With MACE-MPA-0 (machine-learned potential), we obtain for P substituting for N (PN) in orthorhombic KCNS (1/8 substitution) a substitution energy E_sub of 1.84 eV.
With DFT (PBE), we obtain for In substituting for Si (InSi) in Si₄Ge₃C (P4̄3m) (1/16 substitution) a substitution energy E_sub of 0.73 eV.
Calculations on Sn substituting for Nb in Nb2O5 (Pbam) (1 in 8) with DFT (r2SCAN) yield a substitution energy E_sub of 6.48 eV.
With optB86b-vdW, we obtain for vanadium substituting for Nb in HfNbS₄ (P3̄m1) (1/4 substitution) (remark: doubtful: it includes the strain energy of another functional's geometry) a substitution energy E_sub of 0.72 eV.
Calculations on Al substituting for Si (site 2 of 3) in TaSiC2 (P3m1) (1 in 12) with PET-MAD-S 1.6 (machine-learned potential) yield a substitution energy E_sub of 0.03 eV.
Calculations on Ge substituting for Al (GeAl) in In₂AlGaSSe₃ (P3m1) (1/4 substitution) with PET-OMat-S+D3(BJ) (machine-learned potential) yield a substitution energy E_sub of 1.59 eV.
Calculations on P substituting for Ta (PTa) (site 2 of 2) in TaC (tantalum carbide) (P6₃mc) (1/16 substitution) with PET-MAD-S 1.6 (machine-learned potential) yield a substitution energy E_sub of 2.20 eV.
Calculations on F substituting for N in rock-salt ZrN (Fm-3m) (1 in 16) with DFT (PBEsol) (remark: doubtful: it includes the strain energy of another functional's geometry) yield a substitution energy E_sub of 0.41 eV.